DFT results

| Formula | Space group | Case | Functional | E_form [eV] |
|---|---|---|---|---|
| FeCoPt2 | P4/mmm, no. 123 | neutral missing Co atom, Co-rich | r2SCAN | 1.3 |
| Sc2GeTe4 | C2/m | neutral Ge vacancy, Ge-rich | r²SCAN+rVV10 | 0.1 |
| NiSi3P4 | I-42m, no. 121 | neutral missing Ni atom, Ni-rich | r2SCAN | 1.3 |
| CuMg2IrO6 | P21/c, no. 14 | neutral missing O atom, O-rich | r2SCAN | 2.3 |